| crystal | symmetry | case | method | result |
|---|---|---|---|---|
| scandium indium oxide (Sc₄In₂O) | I4/mmm, No. 139 | - | DFT-PBEsol | density of states within about 0.4 eV of the Fermi energy 0.615 states/eV per atom |
| L12 Fe3Ga | Pm-3m | In substituting for Ga, 1 in 8 | r²SCAN+rVV10 | density of states within about 0.4 eV of the Fermi energy 0.458 states/eV per atom; spin polarization around the Fermi energy -44.11 %; total spin moment m_s of the cell 58.47 μ_B; largest single-site spin moment (m_max) 2.619 μ_B |
| La₂AsBr₂ | P-3m1, No. 164 | - | optB88-vdW | density of states within about 0.4 eV of the Fermi energy 0.363 states/eV per atom |
| silver titanium hafnium sulfide (Ag₂Ti₂HfS₆) | P-31m, No. 162 | magnesium on the titanium site, 25% Mg-doped | TM | density of states within about 0.4 eV of the Fermi energy 0.445 states/eV per atom |